Computed values

We ran transition-state theory on r²SCAN+rVV10 on the reaction SiH3(NiPr2) → SiH2(NiPr2)* + H* (SiH3(NiPr2) = (diisopropylamino)silane) at a full inhibitor layer of aniline (bound by aniline → C6H6N* + ½ H2; 5.4 per nm²), less one molecule per cell, on bare copper(111) (1.48 nm² cell, gas at 10 Pa) (remark: not checked against measurements; from a constrained structure, not a true saddle; with estimated vibrations) and found that its log10 of the prefactor of the reaction from the adsorbed state in s⁻¹ (250 °C) is 12.4 and its log10 of the rate constant of the reaction from the adsorbed state in s⁻¹ (250 °C) is -7.2.

We ran transition-state theory on r²SCAN+rVV10 on the reaction N-H* + Ru(chd)(CO)3 → N-Ru(CO)3(chd·H)* (Ru(chd)(CO)3 = tricarbonyl(1,3-cyclohexadiene)ruthenium) on a-Si$_3$N$_4$ with an areal density of 4.3 per nm² for NH$_2$ and 4.3 per nm² for NH (1.16 nm² cell, gas at 10 Pa) (remark: this method missed its lab check on sticking probabilities; a lower path may exist; its edge-sharing tetrahedra may be unusually reactive; one patch of a glass that a learned potential made; the slab has a lower form; with estimated vibrations) and found that its log10 of the prefactor of the reaction from the adsorbed state in s⁻¹ (250 °C) is 13.2 and its log10 of the rate constant of the reaction from the adsorbed state in s⁻¹ (250 °C) is -8.7.

We ran transition-state theory on r²SCAN+rVV10 on the reaction RuCp2 → C10H9Ru* + H* (by C-H scission, on the surface's metal atoms; RuCp2 = bis(cyclopentadienyl)ruthenium) at a full inhibitor layer of acetylacetone (enol) (bound by Hacac → C5H7O2* + ½ H2; 3.4 per nm²) on clean (100) surface of TiN (1.78 nm² cell, gas at 10 Pa) (remark: not checked against measurements; from a constrained structure, not a true saddle; with estimated vibrations) and found that its log10 of the prefactor of the reaction from the adsorbed state in s⁻¹ (250 °C) is 12.8 and its log10 of the rate constant of the reaction from the adsorbed state in s⁻¹ (250 °C) is -40.3.

When the reaction Hf(NEtMe)4 → Hf(NEtMe)3* + NEtMe* (Hf(NEtMe)4 = tetrakis(ethylmethylamido)hafnium) at a full inhibitor layer of pyridine (bound by pyridine → C5H4N* + ½ H2; 4.7 per nm²), less one molecule per cell, on bare tungsten(110) (1.48 nm² cell, gas at 10 Pa) is calculated with transition-state theory on r²SCAN+rVV10 (remark: not checked against measurements; from a constrained structure, not a true saddle; with estimated vibrations), the log10 of the prefactor of the reaction from the adsorbed state in s⁻¹ (250 °C) is 9.6 and the log10 of the rate constant of the reaction from the adsorbed state in s⁻¹ (250 °C) is -23.1.

We ran transition-state theory on r²SCAN+rVV10 on the reaction O-H* + RuCpEt(CO)2 → O-Ru(C5H5)(CO)2* + C2H6 (RuCpEt(CO)2 = dicarbonyl(cyclopentadienyl)(ethyl)ruthenium) at a full inhibitor layer of bis(dimethylamino)dimethylsilane (bound by SiMe2(NMe2)2 + H* → SiC4H12N* + C2H7N; 0.7 per nm²) on methylated amorphous SiO2 (a model of SiOCH), with 2.8 Si-CH3 and 1.4 OH per nm² (1.45 nm² cell, gas at 10 Pa) (remark: not checked against measurements; an unconfirmed saddle; one patch of a glass that a learned potential made; the slab may have a lower form; with estimated vibrations) and found that its log10 of the prefactor of the reaction from the adsorbed state in s⁻¹ (250 °C) is 12.7 and its log10 of the rate constant of the reaction from the adsorbed state in s⁻¹ (250 °C) is -8.7.

We ran transition-state theory on r²SCAN+rVV10 on the reaction phenol → OPh* + H* (by O-H scission) on amorphous Al2O3 with 7.2 OH per nm² (1.11 nm² cell, gas at 10 Pa) (remark: this method missed its lab check on sticking probabilities; a lower path may exist; includes a surface proton's move; one patch of a glass that a learned potential made; the slab has a lower form; with estimated vibrations) and found that its log10 of the prefactor of the reaction from the adsorbed state in s⁻¹ (250 °C) is 12.6 and its log10 of the rate constant of the reaction from the adsorbed state in s⁻¹ (250 °C) is 5.6.

When the reaction [C2H3O2]* + MoO2Cl2 → Cl* + [C2H3O2]MoO2Cl* at a full inhibitor layer of acetic acid (bound by AcOH + OH* → C2H3O2* + H2O; 4.5 per nm²), less one molecule per cell, on hydroxylated monoclinic ZrO2(-111), with 4.5 bridging OH per nm² (1.33 nm² cell, gas at 10 Pa) is calculated with transition-state theory on r²SCAN+rVV10 (remark: not checked against measurements; from a constrained structure, not a true saddle; the constraint may raise the top; with estimated vibrations), the log10 of the prefactor of the reaction from the adsorbed state in s⁻¹ (400 °C) is 13.2 and the log10 of the rate constant of the reaction from the adsorbed state in s⁻¹ (400 °C) is -1.3.

When the reaction O-[C3H9Si]* + Hf(NMe2)4 → O-Hf(NMe2)3* + [C3H9Si]NMe2 (Hf(NMe2)4 = tetrakis(dimethylamido)hafnium) at a full inhibitor layer of (dimethylamino)trimethylsilane (bound by SiMe3(NMe2) + H* → SiC3H9* + C2H7N; 2.7 per nm²), less one molecule per cell, on amorphous MoO$_3$ with an OH density of 4.1 nm⁻², as a model of native Mo oxide (1.46 nm² cell, gas at 10 Pa) is calculated with transition-state theory on r²SCAN+rVV10 (remark: not checked against measurements; from a constrained structure, not a true saddle; its electronic state is in doubt; may be too low, as electrons probably enter the slab's coarsely sampled conduction band; one patch of a glass that a learned potential made; with estimated vibrations), the log10 of the prefactor of the reaction from the adsorbed state in s⁻¹ (250 °C) is 12.6 and the log10 of the rate constant of the reaction from the adsorbed state in s⁻¹ (250 °C) is -17.0.

When the reaction MoCp2H2 → MoH(C5H5)2* + H* (MoCp2H2 = bis(cyclopentadienyl)dihydridomolybdenum) at a full inhibitor layer of butanethiol (bound by BuSH → C4H9S* + ½ H2; 5.9 per nm²), less one molecule per cell, on bare molybdenum(110) (1.54 nm² cell, gas at 10 Pa) is calculated with transition-state theory on r²SCAN+rVV10 (remark: not checked against measurements; from a constrained structure, not a true saddle; the inhibitors move aside, over an unknown barrier; the top may be a constrained point on the way into the layer; with estimated vibrations), the log10 of the prefactor of the reaction from the adsorbed state in s⁻¹ (250 °C) is 12.1 and the log10 of the rate constant of the reaction from the adsorbed state in s⁻¹ (250 °C) is 0.6.

When the reaction CoCp2 → Co(C5H5)* + C5H5* (CoCp2 = bis(cyclopentadienyl)cobalt) at a full inhibitor layer of aniline (bound by aniline → C6H6N* + ½ H2; 2.0 per nm²) on bare cobalt(0001) (1.47 nm² cell, gas at 10 Pa) is calculated with transition-state theory on r²SCAN+rVV10 (remark: not checked against measurements; a surface atom is drawn up, over an unknown barrier; an upper limit; from a constrained structure, not a true saddle; the true top may be higher; with estimated vibrations), the log10 of the prefactor of the reaction from the adsorbed state in s⁻¹ (250 °C) is 11.2 and the log10 of the rate constant of the reaction from the adsorbed state in s⁻¹ (250 °C) is -11.4.

We ran transition-state theory on r²SCAN+rVV10 on the reaction [S]* + Hf(NMe2)4 → NMe2* + [S]Hf(NMe2)3* (Hf(NMe2)4 = tetrakis(dimethylamido)hafnium) at a full inhibitor layer of benzenethiol (bound by PhSH → C6H5* + S* + ½ H2; 1.9 per nm²) on bare ruthenium(0001) (1.57 nm² cell, gas at 10 Pa) (remark: not checked against measurements; from a constrained structure, not a true saddle; with estimated vibrations) and found that its log10 of the prefactor of the reaction from the adsorbed state in s⁻¹ (250 °C) is 8.6 and its log10 of the rate constant of the reaction from the adsorbed state in s⁻¹ (250 °C) is -5.5.

We ran transition-state theory on r²SCAN+rVV10 on the reaction O-H* + HfCpCl3 → O-HfCl3* + CpH (HfCpCl3 = trichloro(cyclopentadienyl)hafnium) on Cu$_2$O(100) model of the Cu native oxide, with 5.6 bridging OH sites per nm² (1.43 nm² cell, gas at 10 Pa) (remark: this method missed its lab check on sticking probabilities; includes a rearrangement of the surface; with estimated vibrations) and found that its log10 of the prefactor of the reaction from the adsorbed state in s⁻¹ (250 °C) is 12.9 and its log10 of the rate constant of the reaction from the adsorbed state in s⁻¹ (250 °C) is 4.3.